{"formula": "Mg4ZnO5", "sg": "I4/m, No. 87", "xc": "SCAN", "remark": "doubtful", "harmonic mean of the directional hole effective masses [m_e]": 2.273}